{"formula": "monoclinic MgSn2Cl6", "sg": "C2/m", "xc": "r2SCAN", "remark": "doubtful: it includes the strain energy of another functional's geometry", "E_form [eV atom⁻¹]": -1.45}
{"formula": "In2VF6", "sg": "C2/m", "xc": "PBEsol", "average V-site bond length (6 nearest neighbors) [Å]": 1.873}